First-principles data

Task: estimate the vdW-DF-C09 result for a neutral oxygen monovacancy (site 6 of 8) in Ti3SiO8 [Cm] (36-atom simulation cell, with respect to the elemental phases) (remark: doubtful: it includes the strain energy of another functional's geometry).
Answer: defect formation energy 5.7 eV